Calculated properties

HSE06 run on interstitial O near SiO2 on the (0001) and (000-1) faces of 4H-SiC, 0.4 Å into the amorphous SiO2 from interface 2, the C face, (000-1), of 4H-SiC against SiO2, bonded to 1 C + 1 Si at charge +1, bonded to 3 Si at charge -2 (remark: one site in one model; shallow levels aren't counted) finished: energetically favored charge state across the whole 4H-SiC bandgap = 0.00 e